Simulation summary

beta-Ga2O3 (C2/m), Rh on Ga's site, charge +2, spin 1, on the Ga site with 6 O at a mean 2.00 Å, about Cs symmetry, nucleus: Rh with 6 O at 1.91 to 2.01 Å, part of the defect and with the most spin by r2SCAN on HSE06 geometries (remark: transition-metal guests' couplings missed their lab check; the orbital term is left out, and may be large) → A_iso(¹⁰³Rh) 31.5 MHz, anisotropic ¹⁰³Rh hyperfine constant b (A∥ = a + 2b) -8.84 MHz